Formula; Space group; Case; Functional; Result
ZrRuRhGa (110) surface; F-43m, No. 216; film thickness 8.8 Å; r2SCAN; "mean nearest-neighbour (NN) spacing 2.642 Å; slab thickness d between the centres of the outermost atoms 6.805 Å; shortest interatomic distance d_min 2.587 Å"
YNi4GaAl2 (10-10) surface; R-3m, No. 166; film thickness 5.8 Å; r2SCAN; "mean nearest-neighbour (NN) spacing 2.430 Å; slab thickness d between the centres of the outermost atoms 5.566 Å; shortest interatomic distance d_min 2.228 Å"
Rh2O3(II)-type Fe2O3 (100) surface; -; film thickness 3.4 Å; r2SCAN; "mean nearest-neighbour (NN) spacing 1.918 Å; slab thickness d between the centres of the outermost atoms 2.355 Å; shortest interatomic distance d_min 1.898 Å"
MoSi2; -; (001) film, about 8 Å thick, with As for the outermost Si; PBEsol; "mean nearest-neighbour (NN) spacing 2.608 Å; thickness between the outermost atoms 6.703 Å; minimum distance d_min from a substitution site to any atom in the rest of the slab 2.667 Å"
SrLa2; I4/mmm; (110) surface, 7.9 Å film; r2SCAN; "mean nearest-neighbour (NN) spacing 3.613 Å; slab thickness d between the centres of the outermost atoms 6.217 Å; shortest interatomic distance d_min 3.401 Å"
TlAuI6 (100) surface; C2/m, No. 12; film thickness 21.6 Å; r2SCAN; "mean nearest-neighbour (NN) spacing 2.814 Å; slab thickness d between the centres of the outermost atoms 20.07 Å; shortest interatomic distance d_min 2.579 Å"
Ag3GaAl2 (010) surface; Pmmn, No. 59; film thickness 17.5 Å; r2SCAN; "mean nearest-neighbour (NN) spacing 2.704 Å; slab thickness d between the centres of the outermost atoms 15.86 Å; shortest interatomic distance d_min 2.622 Å"
Pd5Te (010) surface; C2/m, No. 12; film thickness 4.0 Å; r2SCAN; "mean nearest-neighbour (NN) spacing 2.521 Å; slab thickness d between the centres of the outermost atoms 3.050 Å; shortest interatomic distance d_min 2.457 Å"
PbGe2Br6; C2/m, No. 12; freestanding sheet, 3-layer stack; r²SCAN+rVV10; "mean nearest-neighbour (NN) spacing 2.823 Å; thickness between the outermost atoms 16.27 Å; mean interlayer distance 6.377 Å"
AgCu (100) surface; P4/nmm, No. 129; film thickness 5.7 Å; r2SCAN; "mean nearest-neighbour (NN) spacing 2.567 Å; slab thickness d between the centres of the outermost atoms 4.274 Å; shortest interatomic distance d_min 2.383 Å"
Hf4TiN4 (001) surface; I4/m, No. 87; film thickness 6.8 Å; r2SCAN; "mean nearest-neighbour (NN) spacing 2.158 Å; slab thickness d between the centres of the outermost atoms 4.689 Å; shortest interatomic distance d_min 2.129 Å"
Ta4FeRh; P4/mcc; (101) surface, 7.8 Å film; r2SCAN; "mean nearest-neighbour (NN) spacing 2.481 Å; slab thickness d between the centres of the outermost atoms 6.336 Å; shortest interatomic distance d_min 2.308 Å"
Sc6C2Bi3; I4/mmm; (101) surface, 13.0 Å film; r2SCAN; "mean nearest-neighbour (NN) spacing 2.404 Å; slab thickness d between the centres of the outermost atoms 12.20 Å; shortest interatomic distance d_min 2.059 Å"
Ta2VO6 (010) surface; C2/m, No. 12; film thickness 7.4 Å; HSE06; "mean nearest-neighbour (NN) spacing 1.876 Å; slab thickness d between the centres of the outermost atoms 5.959 Å; shortest interatomic distance d_min 1.774 Å"
Ti2TaCo3 (001) surface; Imma, No. 74; film thickness 5.9 Å; r2SCAN; "mean nearest-neighbour (NN) spacing 2.517 Å; slab thickness d between the centres of the outermost atoms 4.289 Å; shortest interatomic distance d_min 2.408 Å"
MnGaGe (001) surface; I4/mmm, No. 139; film thickness 23.0 Å; PBEsol; "mean nearest-neighbour (NN) spacing 2.520 Å; slab thickness d between the centres of the outermost atoms 21.07 Å; shortest interatomic distance d_min 2.476 Å"
Zr3S (010) surface; Cmcm, No. 63; film thickness 15.0 Å; r2SCAN; "mean nearest-neighbour (NN) spacing 2.711 Å; slab thickness d between the centres of the outermost atoms 13.76 Å; shortest interatomic distance d_min 2.659 Å"
Ti8Si (100) surface; I4/mmm, No. 139; film thickness 4.3 Å; r2SCAN; "mean nearest-neighbour (NN) spacing 2.693 Å; slab thickness d between the centres of the outermost atoms 2.741 Å; shortest interatomic distance d_min 2.605 Å"
Ti10Sn7 (10-10) surface; P-31m, No. 162; film thickness 14.1 Å; r2SCAN; "mean nearest-neighbour (NN) spacing 2.771 Å; slab thickness d between the centres of the outermost atoms 12.78 Å; shortest interatomic distance d_min 2.715 Å"
Li9BiSb2; Immm; (001) surface, 13.9 Å film; HSE06; "mean nearest-neighbour (NN) spacing 2.750 Å; slab thickness d between the centres of the outermost atoms 11.93 Å; shortest interatomic distance d_min 2.697 Å"
NaBTiO4 (100) surface; I-4, No. 82; film thickness 7.4 Å; r2SCAN; "mean nearest-neighbour (NN) spacing 1.624 Å; slab thickness d between the centres of the outermost atoms 6.787 Å; shortest interatomic distance d_min 1.321 Å"
Ni3Al (10-10) surface; P6_3/mmc, No. 194; film thickness 8.7 Å; PBEsol; "mean nearest-neighbour (NN) spacing 2.423 Å; slab thickness d between the centres of the outermost atoms 7.106 Å; shortest interatomic distance d_min 2.379 Å"
Ta10Nb3 (010) surface; P-1, No. 2; film thickness 5.4 Å; r2SCAN; "mean nearest-neighbour (NN) spacing 2.650 Å; slab thickness d between the centres of the outermost atoms 4.454 Å; shortest interatomic distance d_min 2.563 Å"
Mg4LaIr2 (001) surface; P4_2/mnm, No. 136; film thickness 10.0 Å; r2SCAN; "mean nearest-neighbour (NN) spacing 2.693 Å; slab thickness d between the centres of the outermost atoms 8.166 Å; shortest interatomic distance d_min 2.578 Å"
TeP2O6F2; P-3; sheet, 2 layers; HSE06+D3; "mean nearest-neighbour (NN) spacing 1.574 Å; thickness between the outermost atoms 13.34 Å; mean interlayer distance 6.936 Å"
K2OsO2Cl4 (101) surface; I4/mmm, No. 139; film thickness 16.3 Å; HSE06; "mean nearest-neighbour (NN) spacing 2.286 Å; slab thickness d between the centres of the outermost atoms 14.19 Å; shortest interatomic distance d_min 1.720 Å"
Mg2Au3Cu (010) surface; Cmmm, No. 65; film thickness 6.7 Å; r2SCAN; "mean nearest-neighbour (NN) spacing 2.712 Å; slab thickness d between the centres of the outermost atoms 4.757 Å; shortest interatomic distance d_min 2.664 Å"
Mg2Cd3SeTe4; R3m; (11-20) surface, 6.8 Å film; HSE06; "mean nearest-neighbour (NN) spacing 2.702 Å; slab thickness d between the centres of the outermost atoms 5.053 Å; shortest interatomic distance d_min 2.500 Å"
CuGeP2 (110) surface; I-42d, No. 122; film thickness 7.5 Å; r2SCAN; "mean nearest-neighbour (NN) spacing 2.236 Å; slab thickness d between the centres of the outermost atoms 6.032 Å; shortest interatomic distance d_min 2.185 Å"
HfMoGe (001) surface; Pnma, No. 62; film thickness 4.1 Å; r2SCAN; "mean nearest-neighbour (NN) spacing 2.653 Å; slab thickness d between the centres of the outermost atoms 2.619 Å; shortest interatomic distance d_min 2.587 Å"
Y2FeNiGe4; Amm2; (010) surface, 10.2 Å film; r2SCAN; "mean nearest-neighbour (NN) spacing 2.512 Å; slab thickness d between the centres of the outermost atoms 9.048 Å; shortest interatomic distance d_min 2.259 Å"
LaCu2GaGe (100) surface; P4/nmm, No. 129; film thickness 4.2 Å; r2SCAN; "mean nearest-neighbour (NN) spacing 2.529 Å; slab thickness d between the centres of the outermost atoms 2.264 Å; shortest interatomic distance d_min 2.375 Å"